First-principles data

## Al3B5N8 [C2]
HSE06@PBE results
calculated band gap: 4.35 eV